DFT results

Ag2WBr6 in R-3, +0.75% biaxial strain in the (0001) plane
functional: r²SCAN+rVV10
total energy per atom referenced to zero strain: 0.386 meV per atom
half-trace of the in-plane stress tensor (compression negative): 0.374 GPa